Compound  Symmetry  Case  Theory  Remark  Result
AlN in the zinc blende structure with zinc occupying 12.5% of the cation sites and compensating vacancies at 4.17% of the nitrogen sites  -  zero pressure, one Al42Zn6N46 SQS  r²SCAN+rVV10  not checked against measurements  lattice constant a 4.406 Å
structurally rearranged OH-functionalized amorphous SiO2 surface following OH-to-F ligand exchange at 0.7 nm⁻²  -  surface unit cell of 1.45 nm²  r²SCAN+rVV10  one patch of a glass that a learned potential made  highest occupied level of the slab's upper half (relative to vacuum) -8.14 eV; lowest unoccupied level of the slab's upper half (relative to vacuum) -1.75 eV
CCHO + O → CCO + OH reaction with all species adsorbed on Mo(321)  -  -  optB88-vdW//rev-vdW-DF2  not checked against measurements  reaction energy (each species adsorbed separately) 0.73 eV
gas-phase dissociative ionization e⁻ + CuMe2 → CuMe + CH3⁺ + 2 e⁻  -  -  PBE0-D3(BJ)//ωB97X-D3(BJ)  not checked against measurements; the double hybrid and the other functionals disagree  thermochemical threshold energy at 0 K 11.26 eV
Hf0.5Zr0.5O2 in the tetragonal P42/nmc structure with Gd replacing 6.25% of the cations, charge-balanced by vacancies on 1.56% of the O sites  -  +1% biaxial strain relative to the polar phase's (001) plane, lowest-energy orientation for this phase, one Hf15Zr15Gd2O63 SQS cell  DFT (PBEsol)  the same calculation in r2SCAN+rVV10 missed its lab check; the tetragonal cell is distorted, and is tetragonal only on average  mean static permittivity (at fixed strain) 31.8; static permittivity normal to the film (at fixed strain, with its fourfold axis in the film's plane) 37.9; lowest principal static permittivity (at fixed strain) 22.3; middle principal static permittivity (at fixed strain) 34.6; highest principal static permittivity (at fixed strain) 38.5
Σ51 (772)[1-10] symmetric tilt grain boundary in bcc W  -  -  DFT (PBEsol)  the same calculation in r2SCAN missed its lab check  grain boundary energy 2.583 J/m²
bare Cu(111)  -  RuO4 adsorbed on a full inhibitor layer of pyrrole (bound by pyrrole → C4H4N* + ½ H2; 4.0 per nm²), less one molecule per cell,, 1.48 nm² cell  r²SCAN+rVV10  not checked against measurements  molecular adsorption energy (negative if bound) -3.55 eV
a free-standing (111) film of 5 cation layers cut from monoclinic (P21/c) ZrO2  -  with 3 NH3 taken up on each face per 49 Å² cell  LDA on r²SCAN+rVV10 geometries  not checked against measurements  surface energy (mean of both faces, relative to the crystal and free NH3 at 0 K) 0.18 J/m²; energy relative to the bulk monoclinic (P21/c) phase and free NH3 at 0 K 57.0 meV per cation; energy change from the bare film (per NH3 taken up, negative if favorable) -1.372 eV
(32-54) twin in hexagonal close-packed ruthenium  -  -  DFT (PBEsol)  the same calculation in r2SCAN missed its lab check  grain boundary energy 2.313 J/m²
BaMo3Se3  #176  r²SCAN geometry  r²SCAN with spin–orbit coupling  -  mean Fermi velocity 5.11 ×10⁵ m/s
chlorinated α-Al2O3(0001), with 5.1 terminal Cl and 5.1 bridging OH per nm²  -  etch step *AlCl + *OH + HCl(g) → *AlCl-Cl + H2O(g) (HCl turning OH into H2O), 1.37 nm² cell  ωB97M-V//r²SCAN+rVV10  not checked against measurements  adsorption energy before reaction (negative if bound) -0.14 eV; reaction energy (from the separated reactants to the separated products) 1.12 eV
gas-phase dissociative electron attachment e⁻ + SnH2(OMe)2 → SnH2(OMe)⁻ + OCH3  -  -  ωB97M-V//ωB97X-D3(BJ)  not checked against measurements  thermochemical threshold energy at 0 K 1.10 eV
the aqueous cleavage of the Si-O bond of Si(OH)3-OH by HF2⁻ with NH4⁺  -  3 further explicit waters, etchant at 1 mol/L, its parts already together, associative path  ωB97M-V/SMD//B3LYP-D4  this method missed its lab check  Gibbs energy barrier at 25 °C (largest rise from the reactants or any minimum reached first) 48.4 kJ/mol; log10 of the Eyring rate per bond in s⁻¹ (25 °C, 1 mol/L of preassociated etchant) 4.3
an O vacancy near the interface of SiO2 on Si(001)  -  0.0 Å into the Si from interface 1, total charge 0, reaction: Si-Si + HF → Si-F + H-Si  r²SCAN + harmonic transition-state theory  one path at one site in one model; an end point may not be fully relaxed; more than one step, with one saddle converged; the path dips below its start; the reactants have a lower arrangement; only H's modes are counted; no tunnelling; not checked against measurements  kinetic isotope effect on the forward rate, hydrogen over deuterium (at 125 °C) 4.0; kinetic isotope effect on the forward rate, hydrogen over deuterium (at 400 °C) 2.5
gas-phase dissociative ionization e⁻ + AlH(OiPr) → AlH⁺ + OiPr + 2 e⁻  -  -  PBE0-D3(BJ)//ωB97X-D3(BJ)  not checked against measurements  thermochemical threshold energy at 0 K 11.59 eV
elementary step CH3CH* → CH3C* + H* at the Al/Co-terminated (110) surface of CoAl  -  -  optB88-vdW//rev-vdW-DF2  not checked against measurements  reaction energy (each species adsorbed separately) -0.79 eV
amorphous In-Ga-Zn-O (In:Ga:Zn = 1:1:2)  -  In atom (bonded to 5 O; to 6 O without the defect; 3.47 Å from the defect) at an O vacancy holding one H (charge +1; as H on metal; the missing O was bonded to 3 In and 1 Zn; nearest metals Zn at 1.9 Å, In at 2.2 Å, In at 2.3 Å, In at 2.7 Å and Zn at 3.6 Å)  r2SCAN meta-GGA  such values missed their lab check, which had only other elements; a learned potential made the glass; includes a lasting rearrangement of the glass  quadrupole coupling C_Q of ¹¹⁵In -325 MHz; field-gradient asymmetry η 0.23
amorphous In-Ga-Zn-O (In:Ga:Zn = 4:2:3)  -  O atom (bonded to 1 In, 1 Ga and 1 Zn; 3.34 Å from the defect) (the lower in shift of 2 such) at an O vacancy holding one H (charge -1; as H on metal; the missing O was bonded to 2 In and 2 Zn; nearest metals In at 2.1 Å, Zn at 2.2 Å, Zn at 2.3 Å, In at 2.4 Å and In at 2.8 Å)  r2SCAN meta-GGA  not checked against measurements; a learned potential made the glass; it may ionize in a larger cell; metals trap two of the electrons, and in HSE06 such forms are almost never as stable as charge +1; without the cell's charged background, about 0.2 eV higher per unit of positive charge; with the core hole its sign may differ  initial-state O 1s binding-energy shift (relative to its element's mean in the defect-free film) -0.35 eV; initial-state O 1s binding-energy shift (relative to the same atom without the defect) 0.04 eV
aqueous-phase hydrolysis of the Si-N linkage by H3O⁺ in the Si(CH3)3-NHSiH3 cluster representing SiCN  -  extra explicit waters: 3, etchant: 1 M, mechanism: direct (no adduct), path: alternative to the lowest found  LC-ωPBE-D3(BJ)/SMD//B3LYP-D4  this method missed its lab check; ωB97M-V's Si-N barriers are far below those from measured etch rates  Gibbs energy barrier at 25 °C (largest rise from the reactants or any minimum reached first) 37.6 kJ/mol
CaPd2Ge2  #139  r²SCAN geometry  r²SCAN with spin–orbit coupling + Boltzmann transport with a constant relaxation time  the same calculation in r2SCAN missed its lab check on Hall coefficients for a constant mean free path  ordinary weak-field Hall coefficient at 295 K (negative if electron-like) (field along a) 1.69 ×10⁻¹⁰ m³/C; ordinary weak-field Hall coefficient at 295 K (negative if electron-like) (field along c) 0.149 ×10⁻¹⁰ m³/C; ordinary weak-field Hall coefficient at 295 K (negative if electron-like) (averaged over directions) 1.18 ×10⁻¹⁰ m³/C
Mg substituting for Ru at the Σ5 (310)[001] symmetric tilt grain boundary in CsCl-type RuAl  -  1.18 solute atoms per nm²  LAK + Landauer transport  the same calculation in r2SCAN missed its lab check on pure metals' clean boundaries; may not be converged  specific resistance added to the clean boundary's -0.19 fΩ m²; specific resistance 2.38 fΩ m²; mean electron reflection probability 75.6 %; Landauer conductance per area 0.3176 ×10¹⁵ S/m²
W(CO)6 adsorbed on bare MgO(100)  -  coverage 0.71 per nm², intact  ωB97M-V//r²SCAN+rVV10  not checked against measurements  adsorption energy (negative if bound) -0.50 eV
low-density amorphous InGaZnO4 (5.53 g/cm³)  -  O atom (bonded to 2 In and 1 Ga; 2.58 Å from the defect) at interstitial H (charge -1; as a hydroxyl; nearest metals Ga at 2.3 Å, Zn at 2.6 Å, In at 2.8 Å, In at 2.8 Å and Zn at 2.9 Å)  HSE06 on r²SCAN geometries  such values missed their lab check; a learned potential made the glass; it may ionize in a larger cell; metals trap two of the electrons, and in HSE06 such forms are almost never as stable as charge +1; includes a lasting rearrangement of the glass  quadrupole coupling C_Q of ¹⁷O 6.01 MHz
e + SnFBr → F + SnBr+ + 2e (dissociative ionization, gas phase)  -  -  PBE0-D3(BJ)//ωB97X-D3(BJ)  not checked against measurements  thermochemical threshold energy at 0 K 12.02 eV